Calculated properties

LaTh4Se5 (C2/m)
functional: r2SCAN+rVV10
states at the Fermi level per eV per atom of its element (La 5d): 0.71
states at the Fermi level per eV per atom of its element (La 4f): 0.18
states at the Fermi level per eV per atom of its element (Th 6d): 0.74
states at the Fermi level per eV per atom of its element (Th 5f): 0.49
states at the Fermi level per eV per atom of its element (Se 4p): 0.043

CuZn(OH)3Cl (P21/m)
functional: r2SCAN+rVV10
elastic constant (C11): 106 GPa
elastic constant (C12): 43.5 GPa
elastic constant (C13): 19.9 GPa
elastic constant (C22): 108 GPa
elastic constant (C23): 22.4 GPa
elastic constant (C33): 56.7 GPa

Co5Fe5V2Y (Imm2)
functional: DFT (r2SCAN)
net magnetic moment: 1.3 μB per atom

CoMg13 (C2/m)
functional: DFT (r2SCAN)
electrons per atom (filled shells, Co 3d): 8.2
band centre from the Fermi level (filled shells, Co 3d): -1.54 eV

NiPdPtTa (I-4m2)
functional: DFT (r2SCAN)
electrons per atom (filled shells, Ta 5d): 3.9
band centre from the Fermi level (filled shells, Ta 5d): -3.43 eV
electrons per atom (filled shells, Ni 3d): 8.9
band centre from the Fermi level (filled shells, Ni 3d): -1.65 eV
electrons per atom (filled shells, Pd 4d): 9.2
band centre from the Fermi level (filled shells, Pd 4d): -3.98 eV

Sr2LaPtO6 (P21/c)
functional: DFT (r2SCAN)
states at the Fermi level: 0.36 per eV per atom

InZn2 (P6_3/mmc)
functional: DFT (r2SCAN)
calculated band gap: 0.0 eV

AgF6Fr2K (Fm-3m)
functional: DFT (r2SCAN)
net magnetic moment: 0.0 μB per atom

Au6GeMn (I4/mmm)
functional: DFT (r2SCAN)
states at Fermi level with spin-orbit coupling: 0.32 per eV per atom

AlO7SbSr3 (I4mm)
functional: DFT (r2SCAN)
distance to the next valence band: 0.73 eV

Au2Se (Pn-3m)
functional: r2SCAN+rVV10
formation energy: 0.1 eV per atom

FIn3Ir (Cmmm), 193Ir Mössbauer parameters
functional: r2SCAN+rVV10
isomer shift against Ir metal (Ir): 0.24 mm/s